In₂Co₂Ir₂FeMn (P4̄m2), ordered P4̄m2 structure with 67% unlike-atom pairs by PBEsol+DMFT → largest screened d-shell local moment in the paramagnetic phase 3.792 μB, maximum equal-time d-shell moment 3.921 μB
Zr3Ta5Si8 (Pm) by LDA → calculated electronic band gap 0.0 eV
K₃TeO₃F₃ (R3) by GAM → formation energy per atom -1.9 eV per atom
Ba3Lu2Se6 (I4/mmm) by PBEsol+SOC → calculated Eg (direct) 1.130 eV
Ti3MoAl2 (P-3m1) by PET-OMAD-S (machine-learned potential) → formation energy per atom -0.3 eV per atom
BeZnHgSe3 (Cm) by HSE06 → calculated Eg (direct) 1.807 eV
Ca4BiS2Cl (I4/mmm) by HSE06 → mean atomic volume 27 Å^3/atom
Mg₃GeO (Pm3̄m) by MACE-MPA-0 (machine-learned potential) → lowest zone-center optical phonon frequency (negative if imaginary) 128.6 cm⁻¹
Cu₃V₄LuO₁₂ (Im3̄) by GAM → net spin moment 0.1 μB/atom
C2H18CdN2O12S2 (P-1), -0.8% biaxial strain in the (001) plane by rVV10 → E(ε) − E(0) 0.289 meV/atom, mean in-plane stress σ∥ (positive = tensile) -0.623 GPa
Au3Cu7 (C2/m) by mBEEF (remark: doubtful: it includes the strain energy of another functional's geometry) → formation energy per atom -0.1 eV per atom
NaO₄Cl (P4₂/nmc) by PBEsol → ρ 2.399 g/cc, average nearest-neighbor distance ⟨dNN⟩ 1.636 Å, a 5.247 Å, lattice constant c 6.156 Å, mean bond length between the Na site and its 12 nearest neighbours 2.910 Å; vs experiment: NaO4Cl (orthorhombic, Cmcm): density = 2.52 g/cm³
PdScLiGe (P4̄3m) by PET-OMat-S (machine-learned potential) → arithmetic mean of the Voigt and Reuss shear moduli 32.05 GPa, Young's modulus (Voigt–Reuss–Hill average) 85.25 GPa, highest Gamma-point phonon wavenumber of the calculated cell 389.4 cm⁻¹, energy difference ΔE with respect to the F4̄3m ordered configuration 199.3 meV/atom, Hill-averaged Poisson ratio 0.330, polycrystalline longitudinal sound velocity 4.678 km/s
Pd2Au5AgHg (P-1), P-1 order with 0% unlike pairs by r2SCAN-L (remark: doubtful: it includes the strain energy of another functional's geometry) → energy difference ΔE with respect to the Cm ordered configuration -0.496 meV/atom
Cr₃B₄ (Immm), -1.6% uniaxial deformation along [001] by r2SCAN → electronic density of states near the Fermi level (within about 0.2 eV) 0.622 states/eV per atom, E(ε) − E(0) 3.882 meV/atom, tension-positive uniaxial stress -9.619 GPa
Au₄Mo (C2/m), fixed CrAu₄ cell by WC → electronic density of states near the Fermi level (within about 0.4 eV) 0.798 states/eV per atom, largest atomic spin magnetic moment 1.432 μB
VRb₂SeCl₅ (I4mm) by PET-MAD-S 1.6 (machine-learned potential) (remark: without LO-TO splitting) → top zone-centre optical mode 418 cm⁻¹
Ba3CdO4 (Cmmm) by r2SCAN → formation energy per atom -2.3 eV per atom
Ba2SrUO6 (Fm-3m) by optB86b-vdW → calculated Eg (direct) 2.342 eV
Hg₂CdZn₂Se₂Te₃ (P1), ordered P1 structure with 59% unlike-atom pairs by PBEsol → ρ 6.728 g/cc, average nearest-neighbor distance ⟨dNN⟩ 2.580 Å, a 7.528 Å, lattice parameter b 8.754 Å, lattice constant c 9.739 Å
CoTaMo4 (Cmmm) by rMS-RPBEl (remark: doubtful: it includes the strain energy of another functional's geometry) → formation energy per atom 0.1 eV per atom
X2-Sc2SiO5 (C2/c) by PET-MAD-S 1.6+D3(BJ) (machine-learned potential) → mean atomic volume 12 Å^3/atom
MoTa₂Ti (P4₂/mmc) by r2SCAN → ρ 12.29 g/cc, average nearest-neighbor distance ⟨dNN⟩ 2.787 Å, a 6.500 Å, lattice constant c 6.470 Å
Ta₆Nb₂HfC₆ (Immm) by PET-MAD-S 1.6 (machine-learned potential) → lowest zone-center optical phonon frequency (negative if imaginary) 102.8 cm⁻¹
Fe₂TeSeS₂ (Pm), 8 GPa by PBEsol → mean atomic volume 15 Å^3/atom
AlCu₂Ti (P4/mmm) by v2-sregTM → electronic density of states near the Fermi level (within about 0.2 eV) 0.532 states/eV per atom, mean Fermi velocity ⟨vF⟩ 5.358 10⁵ m/s, spin polarization near EF 12.15 %, largest atomic spin magnetic moment 0.615 μB
NiPdBa₂Sb₂ (P6̄m2) by MACE-MPA-0 (machine-learned potential) → bulk modulus 49 GPa
AlFe₂Hf (Fm3̄m), +2% uniaxial deformation along [110] by HSE06 → net spin moment 0.2 μB/atom
Nb2Co2GaBi (I-42d) by HSE06 → calculated Eg (direct) 1.328 eV, harmonic average of the effective mass of holes over crystal directions 0.716 m₀, arithmetic mean of the Voigt and Reuss shear moduli 87.32 GPa, Young's modulus (Voigt–Reuss–Hill average) 224.0 GPa, elastic tensor component C11 314.9 GPa, elastic tensor component C12 104.4 GPa
GeSn3 (Pmmn) by HSE06 → calculated electronic band gap 0.0 eV
Zn₃Sn₂S₃Se₂ (R3m) by vdW-DF-cx → electronic density of states near the Fermi level (within about 0.2 eV) 0.143 states/eV per atom
AtIBr2 (Cmc21) by r2SCAN+D3(BJ) (remark: doubtful) → conduction-band effective mass 0.35 m₀